Calculated properties

formula	space group	system	method	remark	result
Ge₂SeTe	P2₁/m	-	LDA	doubtful: the gap is so narrow that the bands may be inverted	mean electron effective mass 0.20 electron masses
In₂ZnCa₂	C2/m	-	rVV10	doubtful: it includes the strain energy of another functional's geometry	formation energy -0.38 eV per atom
SnSSe	Pbcm	-	rVV10	-	formation energy -0.28 eV per atom
Hf₂ScLiO₆	R3	on the lattice of LiScPb2O6	N12-SX	-	calculated smallest direct gap 6.477 eV